Computed values

reaction H2O2 + SiF2(OH)(NHSiH3) → SiH3(NH2) + SiF2(OH)(OOH) in aqueous solution, 1 M in pure H2O, no dissociation, no explicit solvent waters
functional: ωB97M-V/C-PCM//B3LYP-D4
remark: checked against only a few measurements
Gibbs free energy change for the reaction at 25 °C: -2.5 kJ/mol